{"compound": "θ-alumina", "system": "Hf-vacancy pair (Hf_Al–V_Al), charge +1, spin 3/2, on the Al site with 4 O at a mean 1.77 Å and the Al site with 4 O at a mean 1.77 Å, about Cs symmetry, nucleus: O with 3 Al at 1.76 to 1.89 Å, 2.46 Å from the atom with the most spin, mean of 2 alike", "method": "r2SCAN on HSE06 geometries", "remark": "the ground state is unsure; in a test radical the isotropic part was over 25% off the all-electron value", "isotropic ¹⁷O hyperfine coupling a [MHz]": -11.0, "axial ¹⁷O hyperfine coupling b (A∥ = a + 2b) [MHz]": -7.18}
{"compound": "amorphous InZnO_x (In/Zn = 2/1)", "system": "O atom (bonded to 3 In and 1 Zn at 2.10 to 2.19 Å), defect-free quenched configuration #5", "method": "r2SCAN with semicore states", "remark": "such values missed their lab check; a learned potential made the glass", "quadrupole coupling C_Q of ¹⁷O [MHz]": 2.16}
{"compound": "AlN (wurtzite), Ca content 8.33% and Zr content 8.33% of cation sites", "system": "(0001) layer under equibiaxial strain of +2%, one Al40Ca4Zr4N48 special quasi-random cell, domain-wall-free polarity inversion through the h-BN-like layered structure", "method": "r2SCAN+rVV10", "mean travel of the anions relative to the cations [Å]": 1.042, "effective charge of an anion over its travel [e]": -3.06}
{"compound": "a shorted capacitor of tetragonal (P4mm) PbZr0.5Ti0.5O3 (001) between Ni-ended NiAl(001) electrodes", "system": "17 cation planes thick, ending in PbO, ordered alloy, CsCl-type NiAl strained to fit the film, abrupt single-domain model", "method": "r2SCAN+rVV10", "remark": "this method missed its lab check; includes any change in the interface's bonding", "change in the electron barrier on polarization switching (pointing away from the electrode minus toward it) [eV]": 0.72, "effective screening length [Å]": 0.041}
{"compound": "h-boron nitride", "space_group": "P63/mmc", "system": "Mg-Mg pair (Mg_B–Mg_B), at the measured lattice, charge -1, spin 1/2, about C1 symmetry, nucleus: N with 1 B at 1.38 Å and 2 Mg at 1.92 to 2.00 Å, with the most spin", "method": "r2SCAN on HSE06 geometries", "remark": "this charge is never the stable one; in a test radical the isotropic part was over 25% off the all-electron value", "isotropic ¹⁴N hyperfine coupling a [MHz]": 51.2, "axial ¹⁴N hyperfine coupling b (A∥ = a + 2b) [MHz]": 38.2}
{"compound": "sixth transition state in the aqueous cleavage of the Si-N bond of Si(NH2)F2-NHSiH3 (a cluster model of silicon nitride) by water (helped by NH3)", "system": "3 further explicit waters, etchant at 1 mol/L, associative path; at this point: Si-N breaks", "method": "ωB97M-V/SMD//B3LYP-D4", "Si-N Wiberg bond order (bond to the leaving group)": 0.14, "intrinsic atomic orbital charge on the central Si [e]": 1.91, "intrinsic atomic orbital charge on the leaving N [e]": -0.99}
{"compound": "3C-silicon carbide", "system": "Co-for-Si substitution, charge-neutral paramagnetic centers with 1 unpaired electron, N_def = 1×10^20 cm^-3", "method": "PBEsol (partly with r2SCAN force constants) + T-matrix and Boltzmann transport", "remark": "the same calculation in r2SCAN missed its lab check; leaves out scattering by the defect's spin or reorientation; rough, as its spin state depends on the k-points; rough, as an atom is too loosely held to be harmonic", "lattice thermal conductivity at 300 K (with only the defect's mass change) [W/(m K)]": 292, "lattice thermal conductivity at 300 K (with only the defect's force-constant change) [W/(m K)]": 107}
{"compound": "monoclinic zirconia", "space_group": "P21/c", "system": "C-Cl pair (C_O–Cl_O), charge 0, spin 1/2, on the O site with 4 Zr at a mean 2.21 Å and the O site with 3 Zr at a mean 2.09 Å, about C1 symmetry, nucleus: Zr with 5 O at 2.06 to 2.26 Å, 1 C at 2.31 Å and 1 Cl at 2.43 Å, 2.31 Å from the atom with the most spin", "method": "PBEsol on HSE06 geometries", "remark": "this charge is never the stable one; the isotropic part lacks core polarization", "axial ⁹¹Zr hyperfine coupling b (A∥ = a + 2b) [MHz]": -3.82}
{"compound": "non-crystalline In–Ga–Zn oxide with [In]:[Ga]:[Zn] = 1:2:1", "system": "Ga atom (bonded to 5 O at 1.83 to 2.26 Å), defect-free quenched configuration #6", "method": "r2SCAN with semicore states", "remark": "such values missed their lab check; a learned potential made the glass", "quadrupole coupling C_Q of ⁷¹Ga [MHz]": -19.3}
{"compound": "initially bare InP(110), after adsorbing 4.1 O per nm²", "system": "removal of one surface atom as InO(g), 1.47 nm² cell", "method": "RPBE//r2SCAN+rVV10", "remark": "not checked against measurements; a rebuilt layer, which a real surface needn't reach; an upper bound", "removal energy (at the easiest site found, with any ligands taken from the surface) [eV]": 4.66}
{"compound": "CH3NC(CH3)NCH2* dissociation into CH3NC(CH3)N* + CH2* on ScSi(010) with a mixed Sc/Si termination (c < a < b)", "method": "r2SCAN+rVV10//rev-vdW-DF2", "remark": "not checked against measurements", "reaction energy (each species adsorbed separately) [eV]": -0.09}
{"compound": "amorphous InZnO_x (In/Zn = 1/2)", "system": "O atom (of a hydroxyl; neighbours Zn at 2.05 Å (which has 4 O), Zn at 2.23 Å (4 O), In at 2.29 Å (6 O), Zn at 2.44 Å (5 O); H at 0.972 Å; 0.97 Å from the defect) at interstitial H (charge +1; as a hydroxyl; nearest metals Zn at 2.4 Å, Zn at 2.6 Å, Zn at 2.6 Å, In at 2.7 Å and Zn at 2.8 Å), spectrum broadened by 1 eV, photon energies calibrated using the experimental ZnO peak", "method": "r2SCAN with half a core hole", "remark": "such values missed their lab check; a learned potential made the glass", "onset of the O K-edge absorption (where the cross-section reaches 0.25 Mb) [eV]": 533.71, "centroid of the O K-edge absorption (over 528 to 548 eV) [eV]": 539.81, "peak energy of the O K-edge absorption (the only peak) [eV]": 538.7}
{"compound": "zero-bias junction of w-Al0.75Y0.25N(0001) with Ta-terminated TaC(111) on both sides", "system": "8 cation layers thick, ordered alloy with zigzag minority-cation chains, rocksalt TaC strained to match the film, abrupt interfaces, single domain, layers numbered from the interface the polarization points away from", "method": "r2SCAN+rVV10", "remark": "not checked against measurements; the electrode is strained by up to 6.2%", "density of states at the Fermi level in cation plane 1 [per eV per cation]": 0.072, "density of states at the Fermi level in cation plane 2 [per eV per cation]": 0.0053, "density of states at the Fermi level in cation plane 3 [per eV per cation]": 0.00087, "density of states at the Fermi level in cation plane 4 [per eV per cation]": 0.00010, "density of states at the Fermi level in cation plane 5 [per eV per cation]": 0.00017, "density of states at the Fermi level in cation plane 6 [per eV per cation]": 0.0013}
{"compound": "gaseous Sc(NH2)3", "system": "name: triamidoscandium", "method": "binary-encounter-Bethe (BEB) theory on G0W0 levels//ωB97X-D3(BJ)", "remark": "not checked against measurements", "peak total electron-impact ionization cross section [Å²]": 13.1, "electron energy at the peak of the ionization cross section [eV]": 74}
{"compound": "bixbyite indium oxide", "system": "Hg-for-In substitution, In site with 6 O ligands, mean bond length 2.19 Å, net spin moment 0 μB when the charge is +1 and 1 μB when it is 0", "method": "DD-r2SCAN", "transition level above valence band (+1/0) [eV]": 1.23, "transition level below conduction band (+1/0) [eV]": 2.29}
{"compound": "ruthenium (Ru)", "space_group": "Fm-3m", "system": "stretched along [210], otherwise unconstrained", "method": "DFT (r2SCAN)", "volume change (at 1% tensile strain) [%]": 0.4, "volume change (at 2.5% tensile strain) [%]": 1.1, "volume change (at 5% tensile strain) [%]": 2.3}